First-principles data

When HfFe5Sn2Ge2 (Cm, no. 8) ((100)-plane biaxial strain: +3%) is calculated with PET-OMat-S (machine-learned potential), the mean atomic volume is 16.8 Å³/atom.